At the RPA@r2SCAN level, Cs2AlGaF8 (space group I4/mmm) (remark: doubtful: the cell and its end members may not have kept one structure) shows an enthalpy of mixing ΔH_mix from the P4/mmm end members CsAlF4 and CsGaF4 of -2.258 meV per atom.